{"compound": "orthorhombic Pd2Sc2Si3", "space_group": "Cmcm", "method": "DFT (r2SCAN)", "n(Sc 3d) per atom summed over filled states": 1.9, "band center ε_3d − EF of occupied Sc states [eV]": -2.23, "n(Pd 4d) per atom summed over filled states": 9.2, "band center ε_4d − EF of occupied Pd states [eV]": -4.24, "n(Si 3p) per atom summed over filled states": 3.1, "band center ε_3p − EF of occupied Si states [eV]": -3.84}
{"compound": "monoclinic Mo2Nb4Ge3C3", "space_group": "C2/c", "method": "DFT (r2SCAN)", "n(Ge 4p) per atom summed over filled states": 2.7, "band center ε_4p − EF of occupied Ge states [eV]": -3.48, "n(C 2p) per atom summed over filled states": 3.1, "band center ε_2p − EF of occupied C states [eV]": -4.99}
{"compound": "tetragonal In2Ni9Gd", "space_group": "P4/mbm", "method": "DFT (r2SCAN)", "n(In 5s) per atom summed over filled states": 1.2, "band center ε_5s − EF of occupied In states [eV]": -6.75, "n(In 5p) per atom summed over filled states": 2.5, "band center ε_5p − EF of occupied In states [eV]": -3.95}
{"compound": "LaRhAl3", "space_group": "I4mm", "method": "DFT (r2SCAN)", "n(La 5d) per atom summed over filled states": 2.1, "band center ε_5d − EF of occupied La states [eV]": -2.17, "n(La 4f) per atom summed over filled states": 0.2, "band center ε_4f − EF of occupied La states [eV]": -1.52, "n(Rh 4d) per atom summed over filled states": 8.5, "band center ε_4d − EF of occupied Rh states [eV]": -2.52}
{"compound": "triclinic C17H14O6S", "space_group": "P-1", "method": "r²SCAN+rVV10", "n(C 2p) per atom summed over filled states": 2.8, "occupied C 2p band center relative to the valence band maximum [eV]": -4.87, "n(H 1s) per atom summed over filled states": 0.7, "occupied H 1s band center relative to the valence band maximum [eV]": -5.43, "n(O 2p) per atom summed over filled states": 4.5, "occupied O 2p band center relative to the valence band maximum [eV]": -4.15}
{"compound": "NaUO(PO4)", "space_group": "C2/c", "method": "r²SCAN+U", "n(O 2p) per atom summed over filled states": 4.9, "occupied O 2p band center relative to the valence band maximum [eV]": -4.66}
{"compound": "orthorhombic Au2Mg", "space_group": "Cmcm", "method": "DFT (r2SCAN)", "n(Au 5d) per atom summed over filled states": 9.8, "band center ε_5d − EF of occupied Au states [eV]": -4.63}
{"compound": "cubic GaRuCrTi", "space_group": "F-43m", "method": "DFT (r2SCAN)", "n(Ga 4s) per atom summed over filled states": 1.1, "band center ε_4s − EF of occupied Ga states [eV]": -7.76, "n(Ga 4p) per atom summed over filled states": 2.5, "band center ε_4p − EF of occupied Ga states [eV]": -3.63}